MoO3 [P31c] by r2SCAN, for one domain at 0 K => size of the longitudinal piezoelectric coefficient d along c 56.2 pC/N
Ba3Ti2O7 [Fmm2] by r2SCAN, for one domain at 0 K => size of the longitudinal piezoelectric coefficient d along c 23.7 pC/N
zirconyl sulfate (ZrO(SO₄)) [I4̄m2, tetragonal] by PBEsol, for one domain at 0 K => size of the longitudinal piezoelectric coefficient d along c 0.0 pC/N
alpha-sodium hydroxide by a symmetry test for piezoelectricity => size of the longitudinal piezoelectric coefficient d along c 0.0 pC/N, largest coupling of a longitudinal thickness vibration 0.0 %, largest longitudinal piezoelectric strain coefficient 0.0 pC/N, largest longitudinal piezoelectric stress coefficient 0.00 C/m², largest longitudinal piezoelectric voltage coefficient 0 mV m/N, hydrostatic piezoelectric coefficient 0.0 pC/N
Li₂BaSiS₄ [I4̄2m, tetragonal] by r2SCAN, for one domain at 0 K => size of the longitudinal piezoelectric coefficient d along c 0.0 pC/N
RbNa₂O(OH) [I4mm, tetragonal] by r2SCAN, for one domain at 0 K => size of the longitudinal piezoelectric coefficient d along c 5.2 pC/N
gallium oxide (Ga₂O₃) [Cc, monoclinic] by PBEsol, for one domain at 0 K => size of the longitudinal piezoelectric coefficient d along c 8.9 pC/N
indium oxyhydroxide (InO(OH)) [Pmn2₁, orthorhombic] by r2SCAN, for one domain at 0 K => size of the longitudinal piezoelectric coefficient d along c 5.0 pC/N
Na3VO4 [P-43m] by r2SCAN, for one domain at 0 K => size of the longitudinal piezoelectric coefficient d along c 0.0 pC/N
La₃InS₆ [Pnn2, orthorhombic] by r2SCAN, for one domain at 0 K => size of the longitudinal piezoelectric coefficient d along c 7.5 pC/N
CH₂N₂ [Fdd2, orthorhombic] by r2SCAN, for one domain at 0 K => size of the longitudinal piezoelectric coefficient d along c 1.3 pC/N
NaLi₃I₄ [Pca2₁, orthorhombic] by r2SCAN+rVV10, for one domain at 0 K => size of the longitudinal piezoelectric coefficient d along c 39.8 pC/N
BaSrMg₂S₄ [Cm, monoclinic] by r2SCAN+rVV10, for one domain at 0 K => size of the longitudinal piezoelectric coefficient d along c 6.0 pC/N
RbOH [Cmc21] by r2SCAN, for one domain at 0 K => size of the longitudinal piezoelectric coefficient d along c 7.5 pC/N
Na2PdF6 [P321] by r2SCAN, for one domain at 0 K => size of the longitudinal piezoelectric coefficient d along c 0.0 pC/N
Zn₂(NH₂)F₃ [Pnma, orthorhombic] by a symmetry test for piezoelectricity => size of the longitudinal piezoelectric coefficient d along c 0.0 pC/N, largest coupling of a longitudinal thickness vibration 0.0 %, largest longitudinal piezoelectric strain coefficient 0.0 pC/N, largest longitudinal piezoelectric stress coefficient 0.00 C/m², largest transverse coefficient e31,f of a clamped film 0.00 C/m², largest longitudinal piezoelectric voltage coefficient 0 mV m/N
lithium calcium silicate (Li₂CaSiO₄) [I4̄2m, tetragonal] by PBEsol, for one domain at 0 K => size of the longitudinal piezoelectric coefficient d along c 0.0 pC/N
BiCd₂O₂(AsO₄) [Cmc2₁, orthorhombic] by r2SCAN, for one domain at 0 K => size of the longitudinal piezoelectric coefficient d along c 5.0 pC/N
Li₃BiBrCl₅ [P1, triclinic] by PBEsol, for one domain at 0 K => size of the longitudinal piezoelectric coefficient d along c 3.8 pC/N
KTa₄O₉F₃ [P2₁3, cubic] by PBEsol, for one domain at 0 K => size of the longitudinal piezoelectric coefficient d along c 0.0 pC/N
KBH4 [F-43m] by r2SCAN, for one domain at 0 K => size of the longitudinal piezoelectric coefficient d along c 0.0 pC/N
trisodium phosphate (Na₃PO₄) [Pmn2₁, orthorhombic] by r2SCAN, for one domain at 0 K => size of the longitudinal piezoelectric coefficient d along c 12.8 pC/N
K₃NbO₄ [Pmn2₁, orthorhombic] by r2SCAN, for one domain at 0 K => size of the longitudinal piezoelectric coefficient d along c 49.1 pC/N
La₃InO₆ [Cmc2₁, orthorhombic] by r2SCAN, for one domain at 0 K => size of the longitudinal piezoelectric coefficient d along c 1.2 pC/N